BEEF-vdW on rescaled rev-vdW-DF2 geometries gives sulfur interstitial in the subsurface region of Rh(110) (S coverage of 1.6 atoms/nm², most favorable site at most 2.15 Å beneath the surface) (remark: the same calculation in rev-vdW-DF2 missed its lab check on pure metals; a host atom moved far off its site) an absorption energy (S taken from gaseous H2S minus H2, negative if exothermic) of 0.94 eV and an energy relative to S on the surface of 3.04 eV.